optB88-vdW//rev-vdW-DF2 gives H$_{2}$O* + O* → 2 OH* on Ir(211) with 9.1 O/nm² precoverage (supercell area of 1.09 nm²) (remark: the same calculation in rev-vdW-DF2 missed its lab check on clean surfaces' barriers; the layer has a lower arrangement that the search missed; the layer rearranges into a higher form than its reference, and a lower one may exist; the search may have missed a lower arrangement of the layer) an energy of the transition state less that on the clean surface, both relative to the gas of 1.14 eV.
RPBE//rev-vdW-DF2 gives the elementary step HCOOH(ad) → COOH(ad) + H(ad) on acac-modified Rh(111) (ligand density 1.9 nm⁻²) (1.57 nm² cell, acac: acetylacetonate) (remark: the clean surface's value is doubtful; the clean surface's cell may differ in width) an energy of the transition state less that on the clean surface, both relative to the gas of 0.24 eV.
RPBE//rev-vdW-DF2 gives the reaction HCHO* → HCO* + H* on Ru(0001) precovered with 5.9 C2H5 per nm² (1.02 nm² cell) an energy of the transition state less that on the clean surface, both relative to the gas of 0.88 eV.
optB88-vdW//rev-vdW-DF2 predicts that the dissociation step *SiH(CH$_{3}$)$_{3}$ → *SiH(CH$_{3}$)$_{2}$ + *CH$_{3}$ on Br/Mo(110) with 5.3 Br atoms per nm² already on the surface (supercell area of 1.12 nm²) (remark: the same calculation in rev-vdW-DF2 missed its lab check on clean surfaces' barriers; the layer rearranges into a higher form than its reference, and a lower one may exist; only an estimate, as no saddle converged; it binds differently on the clean surface) has an energy of the transition state less that on the clean surface, both relative to the gas of -0.10 eV.